Simulation summary

Calculations on Tl3La2Br12Cl3 [R32, No. 155] with r2SCAN+rVV10 yield an E_form of -1.26 eV/atom. Calculations on calcium bismuth oxide (Ca6BiO8) [Fm-3m, No. 225] with r2SCAN yield a computed band-gap energy of 0.00 eV. Calculations on lithium chromium fluoride (LiCr2F6) [Pc, No. 7] with r2SCAN+U yield a spin polarisation of the current along its most favourable direction of 0.0 %, a maximal altermagnetic spin-splitting energy of 0.00 eV, an average altermagnetic spin splitting of 0.000 eV and an energy by which the lowest altermagnetic ordering is favored over its best non-AM competitor of -5.6 meV per magnetic atom. With r2SCAN, we obtain for HfNiGe [Pnma] a modulus of rigidity of 95 GPa and a Young's modulus E of 240 GPa. Calculations on Rb7Fe2F11 [I4/mmm] with r2SCAN+U yield an E_form of -2.84 eV/atom. Calculations on cobalt sulfide (Co4S15) [Pm, No. 6] with HSE06 yield a computed direct band gap of 1.42 eV. With PBE, we obtain for LaNiP [P63/mmc] a ρ_calc of 6.57 g cm⁻³, a formation energy ΔEcp relative to the most competing phases of -100 meV atom⁻¹, an energy of cohesion of 5.35 eV/atom and an electronic DOS g(EF) of 0.40 per eV per atom. Calculations on barium neodymium chromium oxide (BaNdCr2O6) [P4/mmm, No. 123] with PBE (remark: 4f moments left out) yield a maximum magnetic moment on an individual atom of 1.85 μ_B and a ferromagnetic stabilization energy relative to the lowest competing magnetic order of -109 meV per magnetic atom. Calculations on magnesium copper zinc silicide (Mg2Cu2ZnSi) [C2/m, No. 12] with r2SCAN yield a volume per atom of 14.5 Å³ per atom. With r2SCAN, we obtain for Ag2CdFe2Se5 [Cmc21] an E_form of -0.38 eV/atom. With r2SCAN, we obtain for intermetallic ReCoOs2Ir4 [P4/nmm, No. 129] a ρ_calc of 20.90 g cm⁻³, an energy of cohesion of 7.12 eV/atom and an electronic DOS g(EF) of 0.82 per eV per atom. Calculations on strontium iron arsenide (Sr2Fe3As4) [P2/c, No. 13] with r2SCAN (remark: the magnetic order is undecided) yield a net magnetic moment μ of 0.00 Bohr magnetons per atom.